First-principles data

1. H scission step BHOC(CH3)(CHC(CH3)(O))* → BOC(CH3)(CHC(CH3)(O))* + H* on the (10-15) facet of Ru: RPBE//rev-vdW-DF2 (remark: not checked against measurements) reaction energy (each species adsorbed separately) -0.59 eV